DFT results

Ti2AgCu3 [P3m1], (11-20) surface, 5.4 Å film by PBEsol => D(E) averaged from about 0.2 eV below to about 0.2 eV above E_F 0.946 states/eV per atom
Ba4PtAg2 [C2/m], (110) surface, 4.5 Å film by r2SCAN+D3(BJ)-ATM => D(E) averaged from about 0.2 eV below to about 0.2 eV above E_F 0.859 states/eV per atom
(100) tetragonal AgNiCaGe surface [P4/nmm, No. 129], 5.9 Å thick layer by HSE06 (remark: doubtful) => D(E) averaged from about 0.2 eV below to about 0.2 eV above E_F 0.198 states/eV per atom
monoclinic MnTi2Te6 [C2/m, No. 12], freestanding sheet, 1-layer-thick film by rVV10 => D(E) averaged from about 0.2 eV below to about 0.2 eV above E_F 0.460 states/eV per atom, spin polarisation of the electronic states near the Fermi level -20.24 %, highest spin moment of any atom 2.927 Bohr magnetons
Au4ScCa, (110)-oriented slab, thickness ≈ 10 Å, Pd substituted for the outermost Au by HSE06 (remark: doubtful) => D(E) averaged from about 0.2 eV below to about 0.2 eV above E_F 0.361 states/eV per atom
(101) tetragonal Ni4LaGe2 surface [I4/mcm, No. 140], 13.1 Å thick layer by r2SCAN => D(E) averaged from about 0.2 eV below to about 0.2 eV above E_F 0.667 states/eV per atom
V2TaNb2C5 [C2/m], (110) surface, 11.6 Å film by PBEsol => D(E) averaged from about 0.2 eV below to about 0.2 eV above E_F 0.439 states/eV per atom
(11-20) hexagonal CuYP surface [P-6m2, No. 187], 5.8 Å thick layer by PBEsol => D(E) averaged from about 0.2 eV below to about 0.2 eV above E_F 0.560 states/eV per atom
tetragonal Mn2VNb [P4/mmm, No. 123] by r2SCAN => D(E) averaged from about 0.2 eV below to about 0.2 eV above E_F 0.319 states/eV per atom, modulus of rigidity (Hill average) 109.9 GPa, E_VRH 286.2 GPa, elastic constant C11 470.1 GPa, elastic constant C12 116.7 GPa, elastic constant C13 129.3 GPa
(001) tetragonal Mo5W2 surface [I4/mmm, No. 139], 11.0 Å thick layer by r2SCAN (remark: doubtful) => D(E) averaged from about 0.2 eV below to about 0.2 eV above E_F 0.812 states/eV per atom
(101) tetragonal In4AuRh surface [P4/mmm, No. 123], 7.4 Å thick layer by PBEsol (remark: doubtful) => D(E) averaged from about 0.2 eV below to about 0.2 eV above E_F 0.504 states/eV per atom
Ti3Se [Cmcm], (010) surface, 9.4 Å film by r2SCAN => D(E) averaged from about 0.2 eV below to about 0.2 eV above E_F 1.087 states/eV per atom
(100) monoclinic In3Rh2La2 surface [C2/m, No. 12], 14.1 Å thick layer by PBEsol => D(E) averaged from about 0.2 eV below to about 0.2 eV above E_F 0.794 states/eV per atom
Fe6Ge2P [P-62m], (10-10) surface, 5.5 Å film by PBEsol => D(E) averaged from about 0.2 eV below to about 0.2 eV above E_F 0.902 states/eV per atom, spin polarisation of the electronic states near the Fermi level -46.21 %, highest spin moment of any atom 2.497 Bohr magnetons
trigonal Ni2TiSi6 [P-3m1, No. 164] by HSE06 => D(E) averaged from about 0.2 eV below to about 0.2 eV above E_F 0.296 states/eV per atom
(100) tetragonal Ru2CeP2 surface [I4/mmm, No. 139], 4.0 Å thick layer by r2SCAN+SOC => D(E) averaged from about 0.2 eV below to about 0.2 eV above E_F 0.997 states/eV per atom
Ni5SiSe2 [I4/mmm] by LDA => D(E) averaged from about 0.2 eV below to about 0.2 eV above E_F 0.522 states/eV per atom
Nb2V3Al [P63/mmc], (10-10) surface, 4.2 Å film by PBEsol => D(E) averaged from about 0.2 eV below to about 0.2 eV above E_F 1.445 states/eV per atom
Co3Si [Cmcm] by N12 => D(E) averaged from about 0.2 eV below to about 0.2 eV above E_F 0.839 states/eV per atom, spin polarisation of the electronic states near the Fermi level -46.83 %, highest spin moment of any atom 1.488 Bohr magnetons
(0001) trigonal Cu9NiPt2 surface [P-3m1, No. 164], 6.3 Å thick layer by r2SCAN+rVV10 => D(E) averaged from about 0.2 eV below to about 0.2 eV above E_F 0.494 states/eV per atom
Y2Sc2Ge2N [I4/mmm], (100) surface, 6.4 Å film by LDA => D(E) averaged from about 0.2 eV below to about 0.2 eV above E_F 0.830 states/eV per atom
Mg3Au2Ag2 [R-3m], (0001) surface, 20.1 Å film by HISS (remark: doubtful) => D(E) averaged from about 0.2 eV below to about 0.2 eV above E_F 0.221 states/eV per atom
tetragonal AgCa5 [P4/mmm, No. 123] by r2SCAN+SOC => D(E) averaged from about 0.2 eV below to about 0.2 eV above E_F 1.021 states/eV per atom
tetragonal Ni3PdPtFe5 [P4mm, No. 99] by PBEsol+SOC => D(E) averaged from about 0.2 eV below to about 0.2 eV above E_F 0.733 states/eV per atom, highest spin moment of any atom 2.735 Bohr magnetons, maximum absolute m_orb over all atomic sites 0.053 Bohr magnetons
PtPd2Au [C2/m] by vdW-DF2 => D(E) averaged from about 0.2 eV below to about 0.2 eV above E_F 1.430 states/eV per atom, mean Fermi velocity ⟨v_F⟩ 2.892 10⁵ m/s
(110) tetragonal Zn4Ag surface [I4/m, No. 87], 8.7 Å thick layer by HSE06 (remark: doubtful) => D(E) averaged from about 0.2 eV below to about 0.2 eV above E_F 0.232 states/eV per atom
InSrBa, (110)-oriented slab, ~14 Å thick by HSE06 => D(E) averaged from about 0.2 eV below to about 0.2 eV above E_F 1.256 states/eV per atom
(010) orthorhombic Al4TaTi surface [Cmcm, No. 63], 12.2 Å thick layer by PBEsol (remark: doubtful) => D(E) averaged from about 0.2 eV below to about 0.2 eV above E_F 0.450 states/eV per atom
GaNi3Mn, (110)-oriented slab, about 8 Å thick, orientation given in the ordered crystal's axes, with platinum in place of the outermost nickel by HISS (remark: doubtful: the cells may differ in a second way, such as a distortion that only some of them made, so their differences needn't come from the stated change) => D(E) averaged from about 0.2 eV below to about 0.2 eV above E_F 0.281 states/eV per atom, spin polarisation of the electronic states near the Fermi level -6.77 %, highest spin moment of any atom 4.347 Bohr magnetons
tetragonal Ag4Sc [I4/m, No. 87] by r2SCAN => D(E) averaged from about 0.2 eV below to about 0.2 eV above E_F 0.348 states/eV per atom
rhombohedral CuNi2Ru [R3m, No. 160] by HSE06 => D(E) averaged from about 0.2 eV below to about 0.2 eV above E_F 0.502 states/eV per atom, spin polarisation of the electronic states near the Fermi level -45.84 %, highest spin moment of any atom 1.199 Bohr magnetons
HfNiGe2 [Pmn21], (100) surface, 3.9 Å film by r2SCAN => D(E) averaged from about 0.2 eV below to about 0.2 eV above E_F 0.348 states/eV per atom